First-principles data

| formula | space group | case | method | remark | relaxed work of separation (both faces together) [J/m²] |
|---|---|---|---|---|---|
| Al | Fm$\bar{3}$m | cleavage along a (111) plane decorated with H interstitials, hydrogen sheet concentration 4.84/nm², equivalent to 1 in every 3 primitive planar cells, neutral supercell, split at an interlayer distance of 2.30 Å | r²SCAN | not checked against measurements | 1.429 |
| Cu | Fm$\bar{3}$m | cleavage along a (111) plane doped with Ca at Cu sites, calcium sheet concentration 4.52/nm², equivalent to 1 in every 4 primitive planar cells, neutral supercell, split at an interlayer distance of 2.06 Å | RPBE on rescaled r2SCAN geometries | not checked against measurements | 0.742 |
| Co | P6$_{3}$/mmc | cleavage along a (0001) plane doped with Mg at Co sites, magnesium sheet concentration 4.78/nm², equivalent to 1 in every 4 primitive planar cells, neutral supercell, split at an interlayer distance of 1.98 Å | r2SCAN on rescaled PBEsol geometries | not checked against measurements | 3.19 |